| Formula | System | Method | Remark | Final-state contribution to the Al 2p3/2 core-level shift relative to the substrate peak [eV] |
|---|---|---|---|---|
| (0001)-oriented AlN with three-quarters of a monolayer of fluorine atoms, referenced to the topmost aluminum layer | surface Al atom (bonded to 3 N and F; 1.8 Å below the adsorbate-free surface's top heavy atom) beside intact adsorbed HCl, coverage 1.00 × 10¹⁴ cm⁻² | r2SCAN ΔSCF on r2SCAN+rVV10 geometries | its lab check passed, but had no case like this; the slab has an unscreened polarization field; at best metastable, as a reacted form is lower; a bond of the surface opens | 0.27 |